Computed values

amorphous InGaZnO4 of low density (5.53 g/cm³), Zn atom (neighbours O at 1.93, 1.94 and 2.07 Å; H at 1.76 Å; nearest metal In at 2.84 Å; 1.76 Å from the defect) at interstitial H (charge -1; as H on metal; nearest metals Zn at 1.8 Å, In at 1.9 Å, Zn at 2.5 Å, Ga at 2.8 Å and In at 3.1 Å) by HSE06 on r²SCAN geometries (remark: such values missed their lab check; a learned potential made the glass; usually not the lowest form at this charge) → C_Q (e²qQ/h) of ⁶⁷Zn -32.3 MHz, quadrupolar asymmetry parameter ηQ 0.47
methylated a-SiO2 (SiOCH model) with 2.8 Si-CH3 and 1.4 OH per nm², reaction O-H* + HBpin → O-B(pin)* + H2 (HBpin = pinacolborane), 1.45 nm² surface unit cell, gas-phase pressure of 10 Pa by transition-state theory on rev-vdW-DF2//r²SCAN+rVV10 (remark: not checked against measurements; one patch of a glass that a learned potential made; the slab may have a lower form) → Ea for desorption of the gaseous product (Arrhenius, 250 °C) 0.00 eV, 250 °C desorption rate constant of the gaseous product, as log10(k/s⁻¹) 11.8